Computed values

| crystal | space group | case | method | remark | result |
|---|---|---|---|---|---|
| gas-phase reaction SiCl(CH3)3 + Si(OH)3(Si(OH)3) → Si(CH3)3(Si(OH)3) + SiCl(OH)3 | - | second reactant: a molecular model of an oxygen vacancy, which is an Si-Si bond; surface modeled: silica | r2SCAN-D4//ωB97X-D3(BJ) | not checked against measurements; another of the model's groups binds in the highest saddle, which may lie too low | ΔH‡ (298 K, singlet path, vs. separated reactants) 186.7 kJ mol⁻¹ |
| reactant complex of the gas-phase reaction Hf(CH3)2Cp2 + Si(OH)(OSiH3)3 → Hf(OSi(OSiH3)3)(CH3)Cp2 + CH4 | - | singlet; second reactant: a molecular model of a lone silanol; surface modeled: silica | ωB97X-D3(BJ) | - | entropy minus the summed entropies of the isolated reactants, all at 1 bar and 298 K -199.4 J/(mol K); sum of Hirshfeld charges on the atoms of the first reactant 0.05 e |
| amorphous InGaZnO4 of low density (5.53 g/cm³) | - | O atom (neighbours Zn at 2.00 Å (which has 4 O), Zn at 2.06 Å (5 O), Zn at 2.12 Å (4 O), In at 2.17 Å (6 O); 3.56 Å from the defect) at an O vacancy holding one H (charge 0; as H on metal; the missing O was bonded to 1 In, 1 Ga and 2 Zn; nearest metals Ga at 1.9 Å, Zn at 2.0 Å, In at 2.2 Å, Zn at 2.7 Å and Ga at 3.5 Å) | LAK on r2SCAN geometries | a learned potential made the glass; it may ionize in a larger cell; this form is never the stable one in HSE06 | s contribution to the local spin moment in the PAW sphere 0.011 electrons; l = 1 projected spin population in the atom's PAW augmentation sphere 0.055 electrons |
| CrB-type ScSi | - | r2SCAN structure, axes c < a < b | LAK + Boltzmann transport with a constant relaxation time | the same calculation in r2SCAN missed its lab check on Hall coefficients for a constant mean free path; so anisotropic that a polycrystal's value can lie far from the mean | ordinary Hall coefficient R0 at 295 K in a weak field parallel to a (negative for electron-like carriers) 0.478 ×10⁻¹⁰ m³/C; ordinary low-field Hall coefficient RH for B ∥ b at 295 K (negative for electrons) 3.48 ×10⁻¹⁰ m³/C; low-field ordinary Hall coeff. (295 K, B ∥ c, n-type negative) 7.57 ×10⁻¹⁰ m³/C; orientation-averaged normal Hall coefficient at 295 K (low field, negative for n-type conduction) 3.84 ×10⁻¹⁰ m³/C |
| the reaction CH2C(C)C* → CH2CC* + C* on Ru(0001) | - | - | RPBE//rev-vdW-DF2 | - | activation energy (Ea) relative to the adsorbed reactant state 0.29 eV |
| dissociative ionization of gaseous Si2H5(NiPr2) to SiH2(NiPr2)⁺ + SiH3 + 2e⁻ by electron impact | - | parent molecule: (diisopropylamino)disilane | B2GP-PLYP-D3(BJ)//ωB97X-D3(BJ) | not checked against measurements | 0 K thermochemical threshold energy 8.99 eV |
| β-Si3N4(0001) with 6.0 NH2 and 6.0 NH per nm² | - | etch step (*N)2(*NH)Si(NH2) + HF(g) + HF(g) → (*N)2(*NH)SiF + HF(g) + NH3(g) (HF replacing NH2, with a second HF as the proton's relay), 1.50 nm² cell | ωB97M-V//r2SCAN+rVV10 | not checked against measurements | energy of reaction between the separated reactants and the separated products -0.99 eV; energy of reaction from the isolated reactants to the adsorbed products, without desorption -1.74 eV; total desorption energy of both gaseous products 0.76 eV |
| clean (110) facet of Mo | - | MoCl5 adsorbed on a full inhibitor layer of HCOOH (bound by HCOOH → CHO2* + ½ H2; 7.2 per nm²), less one molecule per cell,, 1.54 nm² cell | rev-vdW-DF2//r2SCAN+rVV10 | not checked against measurements | energy change on adsorption of the intact molecule (negative if bound) -2.10 eV |
| the reaction Al(CH3)3F* + TaF4* → Al(CH3)2F* + Ta(CH3)F4* on Al-terminated Al3Ta(110) | - | - | RPBE//rev-vdW-DF2 | the saddle is only one stage's, and another may be higher; DFT didn't follow the whole path | ΔE‡ from the separately adsorbed reactants 0.66 eV |
| the aqueous cleavage of the Si-O bond of Si(CH3)3-OSi(OH)3 (a cluster model of a silylated oxide or low-k film) by water | - | 3 further explicit waters, in pure water, direct path with no adduct | PBE0-D3(BJ)/SMD//B3LYP-D4 | this method missed its lab check | reactant-complex free energy at 25 °C, referenced to the free reactants 3.2 kJ mol⁻¹; activation free energy with respect to the isolated reactants at 25 °C (Si–O scission with new Si–O bond formation and 3 H transfers) 150.3 kJ mol⁻¹; G_rel of the product complex (25 °C, reference: infinitely separated reactants) 20.1 kJ mol⁻¹ |
| InTaS2 | P-6m2 | r2SCAN structure | r2SCAN + SOC | - | areal ballistic conductance for transport normal to the (0001) plane 0.208 ×10¹⁵ S/m²; areal ballistic conductance for transport normal to the (10-10) plane 0.381 ×10¹⁵ S/m²; areal ballistic conductance for transport normal to the (11-20) plane 0.378 ×10¹⁵ S/m²; areal ballistic conductance for transport normal to the (10-11) plane 0.383 ×10¹⁵ S/m² |
| molybdenum adatom on the silicon-terminated Mo3Si(110) surface | - | - | RPBE//rev-vdW-DF2 | the same calculation in rev-vdW-DF2 missed its lab check | E_form relative to bulk Mo 1.09 eV |
| Si(111):H (1 H per top Si) | - | etch step (*Si)GeH(OH)2 + HCl(g) → *SiH + GeHCl(OH)2(g) (HCl breaking the last Ge-Si back bond), 1.15 nm² cell | HSE06-D3(BJ)//r2SCAN+rVV10 | r2SCAN+rVV10 missed its lab check on barriers | intrinsic activation barrier (referenced to the adsorbed reactants) 1.67 eV; saddle-point energy relative to the separated-reactant asymptote 1.27 eV; ΔE‡_rev (adsorbed products → TS) 1.72 eV |
| β-Ga2O3 (C2/m) with Ge on 2.5% of the Ga sites (9.5×10²⁰ cm⁻³) | - | periodic array of neutral dopants, site beside 4 O, at the undoped r2SCAN lattice, site symmetry m, no spin-orbit coupling | LAK on r2SCAN geometries | the same calculation in HSE06 missed its lab check; another form is close in energy, and other methods may prefer it | conductivity effective mass along a for the undoped host with rigid bands filled to the same electron concentration 0.436 m0; Drude optical mass parallel to b for the undoped host bands rigidly filled with the same number of conduction electrons 0.425 m0; optical mass for E ⊥ ab in the rigid-band model of the undoped crystal at matched electron density 0.419 m0 |
| H⁻ + BBr⁺ ion-pair channel of gas-phase BHBr under electron impact | - | - | r2SCAN-D4//ωB97X-D3(BJ) | not checked against measurements | 0 K thermochemical threshold energy 11.69 eV |
| oxygen interstitial defect in a-Ga-Zn-O, Ga/Zn = 2/1 | - | at a site where it rests at charge 0 as a peroxide ion, with O bonded to Ga at 1.89 Å, Zn at 2.22 Å, and O bonded to Ga at 1.86 Å, Zn at 2.05 Å | HISS | a learned potential made the glass; not checked against measurements, and a related check on crystals missed; one site in one model | charge-state transition level (0/2-) under the CBM 2.01 eV; charge-state transition level (0/2-) referenced to the VBM 2.26 eV |
| gaseous GaCl(OH) | - | name: chloro(hydroxo)gallium | r2SCAN-D4//ωB97X-D3(BJ) | not checked against measurements | VIE 9.14 eV; adiabatic ionization energy 8.11 eV; electron affinity at the fixed neutral geometry 1.87 eV; adiabatic electron affinity 2.54 eV; negative-ion vertical detachment energy 3.17 eV |
| (0001) surface of α-quartz (SiO2) with 9.7 geminal silanol groups per nm² | - | N atom (in C12H33HfN4; bonded to 2 C and Hf; one of 3 alike) of reacted Hf(NEtMe)4 (turned into C12H33HfN4 (with H from the slab, on O)), coverage 0.70 per nm² | PBEsol ΔSCF on r2SCAN+rVV10 geometries | not checked against measurements; other products may be lower | nitrogen 1s core-level shift (CLS) from the N site with 2 C and one Hf as nearest neighbours in an isolated Hf(NEtMe)4 molecule -0.14 eV |
| ScIr3B4 | P63/m | r2SCAN structure | HSE06 + Boltzmann transport with a constant mean free path | not checked against measurements | three-axis-averaged transverse orbital Δρ/ρ(0) at Bℓ = 100 T nm (ℓ the mean free path) 3.2 %; three-axis-averaged transverse orbital Δρ/ρ(0) at Bℓ = 1000 T nm (ℓ the mean free path) 110 %; orbital contribution to the longitudinal magnetoresistance at Bλ = 100 T nm, averaged over x, y and z 0.91 %; orbital contribution to the longitudinal magnetoresistance at Bλ = 1000 T nm, averaged over x, y and z 13 % |
| [ReO3(HO2)(H2O2)(H2O)]⁰(aq) | - | distorted octahedral, singlet, ligand bound by 1 O and 1 OH, protonated at O ×2 and coordinated O; ligand, in any protonation state: peroxide | B3LYP-D4/C-PCM with no outer waters | - | Re–O(ligand) bond length 2.015 angstrom; bond length from Re to the ligand's OH 2.461 Å; shortest bond length from Re to oxo 1.712 Å; longest bond length from Re to oxo 1.725 Å; bond length R(Re–OH₂) 2.275 angstrom |
| monoclinic HfO2 | - | lithium-on-hafnium substitution, charge -2, spin 1/2, about C1 symmetry, nucleus: Hf with 7 O at 2.04 to 2.22 Å, 2.21 Å from the atom with the most spin | DFT-HSE06 | this charge is never the stable one; the isotropic part lacks core polarization | hafnium-177 hyperfine interaction tensor eigenvalue closest to zero -16.6 MHz; intermediate-magnitude principal value of the ¹⁷⁷Hf hyperfine tensor -17.3 MHz; ¹⁷⁷Hf HFC principal value Aii (greatest in magnitude) -19.2 MHz |
| a Ge dangling bond (backed by two Si and one Ge) with added H near the interface of SiO2 on relaxed Si0.5Ge0.5(001) | - | 0.5 Å into the Si0.5Ge0.5 from interface 2 | HISS | one site in one model; shallow levels aren't counted; a lower structure may be missing | lowest-energy charge state over the entire Si0.5Ge0.5 bandgap 0.00 e |
| second transition state in the aqueous cleavage of the Si-Si bond of Si(OSiH3)(SiH3)(OH)-SiH3 (a cluster model of silicon with oxygen) by OH⁻ | - | 3 further explicit waters, etchant at 1 mol/L, associative path; at this point: Si-Si breaks | B3LYP-D4/C-PCM | - | Si-Si bond distance (bond to the leaving group) 3.069 angstrom; magnitude of the imaginary wavenumber 76 cm-1 |
| P42/nmc-phase Hf0.5Zr0.5O2 whose cation sites are 12.5% Al and whose O sites are 3.12% vacant, the vacancies compensating the dopant | - | clamped to the polar phase's (111) plane at 0% biaxial strain, in its own lowest orientation, one quasi-random Hf14Zr14Al4O62 cell | r2SCAN+rVV10 | the tetragonal cell is distorted, and is tetragonal only on average | effective coordination number of aluminum 4.3; mean bond length around Al 1.828 angstrom; effective coordination number of hafnium 6.4; mean bond length around Hf 2.124 angstrom; effective coordination number of zirconium 6.7; mean bond length around Zr 2.151 angstrom |